orthorhombic CaCo2O4 in Pnma; r2SCAN; density ρ: 5.66 g/cm³; formation energy ΔEcp relative to the most competing phases: 34 meV/atom; E_coh per atom: 5.18 eV/atom
orthorhombic SrCuScTe3 in Cmcm; r²SCAN+rVV10; density ρ: 5.83 g/cm³; formation energy ΔEcp relative to the most competing phases: -7 meV/atom; E_coh per atom: 4.27 eV/atom
Hf2Pt in I4/mmm; r2SCAN; density ρ: 15.89 g/cm³; formation energy ΔEcp relative to the most competing phases: 44 meV/atom; E_coh per atom: 6.94 eV/atom; DOS(EF): 0.47 per eV per atom
orthorhombic LuInO3 in Ibca; r2SCAN; density ρ: 8.28 g/cm³; formation energy ΔEcp relative to the most competing phases: 29 meV/atom; E_coh per atom: 5.88 eV/atom [lab value: LuInO3 (P63cm): density 8.3 g/cm³]
tetragonal InMo4O6 in P4/mbm; r²SCAN+U; density ρ: 6.81 g/cm³; formation energy ΔEcp relative to the most competing phases: 279 meV/atom; DOS(EF): 0.14 per eV per atom
barylite-1O (BaBe2Si2O7); r2SCAN; density ρ: 4.01 g/cm³; formation energy ΔEcp relative to the most competing phases: -39 meV/atom; E_coh per atom: 6.40 eV/atom [lab value: BaBe2Si2O7 (barylite): density 4.027 g/cm³]
tetragonal MnCo2Ga3 in P4/mmm; r2SCAN; density ρ: 8.52 g/cm³; formation energy ΔEcp relative to the most competing phases: 54 meV/atom; E_coh per atom: 3.71 eV/atom; DOS(EF): 0.44 per eV per atom
tetragonal Li2Au6Ga in P4_2/mnm; r2SCAN; density ρ: 14.50 g/cm³; formation energy ΔEcp relative to the most competing phases: 3 meV/atom; E_coh per atom: 3.31 eV/atom; DOS(EF): 0.25 per eV per atom
SrPdTeO6 in P312; r²SCAN+rVV10; density ρ: 5.54 g/cm³; formation energy ΔEcp relative to the most competing phases: -59 meV/atom; E_coh per atom: 4.46 eV/atom
δ-gallium selenide; r²SCAN+rVV10; density ρ: 5.03 g/cm³; formation energy ΔEcp relative to the most competing phases: -90 meV/atom; E_coh per atom: 3.54 eV/atom [lab value: GaSe (hexagonal): density 5.03 g/cm³ (300 K)]
tetragonal CaIn in I4/mmm; r²SCAN+rVV10; density ρ: 4.63 g/cm³; formation energy ΔEcp relative to the most competing phases: -48 meV/atom; E_coh per atom: 3.02 eV/atom; DOS(EF): 0.38 per eV per atom
monoclinic AgFeCl5 in C2/c; r²SCAN+rVV10; density ρ: 3.10 g/cm³; formation energy ΔEcp relative to the most competing phases: 45 meV/atom; E_coh per atom: 2.93 eV/atom
yavapaiite-type BaSn(PO4)2; r2SCAN; density ρ: 4.34 g/cm³; formation energy ΔEcp relative to the most competing phases: -29 meV/atom; E_coh per atom: 5.49 eV/atom [lab value: density 4.369 g/cm³ (single crystal, 298 K, X-ray density, single-crystal X-ray diffraction)]
monoclinic Bi2MgO4 in C2/m; r2SCAN; density ρ: 7.99 g/cm³; formation energy ΔEcp relative to the most competing phases: 49 meV/atom; E_coh per atom: 4.24 eV/atom
orthorhombic DyICl2 in Cmcm; optB88-vdW; density ρ: 5.35 g/cm³; formation energy ΔEcp relative to the most competing phases: 35 meV/atom
rhombohedral HgTl2O in R3m; r2SCAN; density ρ: 10.34 g/cm³; formation energy ΔEcp relative to the most competing phases: 9 meV/atom; E_coh per atom: 2.36 eV/atom